## monoclinic zirconia, Nb-for-Zr substitution (Nb(Zr)), charge 0, spin 1/2, about C1 symmetry, nucleus: Zr with 7 O at 2.04 to 2.28 Å, 3.32 Å from the atom with the most spin
DD-PBE0 on HSE06 geometries results
remark: hardly checked against measurements for such a metal; the isotropic part is numerically unsure by about 3 MHz; the isotropic part lacks core polarization
isotropic ⁹¹Zr hyperfine coupling a: -4.05 MHz